## wurtzite AlN, zirconium–vacancy complex (Zr_Al–V_Al), q = -1, S = 1/2, approximately C1 symmetry
hybrid DFT (HSE06) results
summed spin population Σρ(Al): 0.01 electrons
summed spin population Σρ(N): 0.99 electrons
summed spin population Σρ(Zr): 0.00 electrons

## theta-Al2O3, silicon–hydrogen complex (Si_Al–H_i), +1 charge state, spin-1/2, at the Al site with 4 O neighbors at an average distance of 1.77 Å, near-C1 symmetry
PBEsol on HSE06 geometries results
remark: this charge is never the stable one
summed spin population Σρ(Al): 0.06 electrons
summed spin population Σρ(H): 0.44 electrons
summed spin population Σρ(O): 0.44 electrons
summed spin population Σρ(Si): 0.06 electrons

## hexagonal GeO2, aluminum–fluorine complex (Al_Ge–F_O), q = -1, S = 1/2, approximately C1 symmetry
PBEsol on HSE06 geometries results
remark: this charge is never the stable one
summed spin population Σρ(Al): 0.00 electrons
summed spin population Σρ(F): 0.11 electrons
summed spin population Σρ(Ge): 0.45 electrons
summed spin population Σρ(O): 0.43 electrons

## ferroelectric orthorhombic HfO2, aluminum–hydrogen complex (Al_Hf–H_i), q = -1, S = 1/2, approximately C1 symmetry
r2SCAN on HSE06 geometries results
remark: this charge is never the stable one; the electron may be partly the host's own
summed spin population Σρ(Al): 0.00 electrons
summed spin population Σρ(H): 0.01 electrons
summed spin population Σρ(Hf): 0.63 electrons
summed spin population Σρ(O): 0.36 electrons